Simulation summary

## O3 Pb1 Zr1 (space group Imma), CB electrons
r2SCAN with spin–orbit coupling results
maximum S²σ/τ at room temperature: 2.6 ×10¹⁰ W/(m K² s)
maximum S²σ/τ at 600 K: 7.2 ×10¹⁰ W/(m K² s)
maximum S²σ/τ at 900 K: 13 ×10¹⁰ W/(m K² s)

## As2 Cu1 La2 O2 Zn1 (space group P-4m2), 300 K
r2SCAN meta-GGA results
median speed of heat-carrying phonons along the lowest-κ direction: 1.6 km s⁻¹
median lifetime of heat-carrying phonons along the direction of lowest thermal conductivity: 23 ps

## Bi1 Cu1 La2 S5 (space group Pnma)
r2SCAN with spin–orbit coupling results
remark: The undoped crystal's own electrons and holes change the coefficient by 10 μV/K or more up to 10¹⁸ per cm³ at 900 K, and the second set's often at heavier doping and lower temperature too. Those values hang on the gap, and on giving electrons and holes the same relaxation time. r2SCAN usually makes a gap too narrow. HSE06 gives these bands a gap of 1.56 eV
undoped Seebeck coefficient at 600 K in the density-of-states scattering model: -294 μV K⁻¹
undoped Seebeck coefficient at 900 K in the density-of-states scattering model: -358 μV K⁻¹

## chalcopyrite CuBSe2
r2SCAN meta-GGA results
temperature coefficient of the valence band edge at room temperature (fixed lattice): -0.06 meV/K
zero-point renormalization of the valence band maximum at fixed lattice parameters: 7 meV
valence band edge shift at room temperature (fixed lattice): -10 meV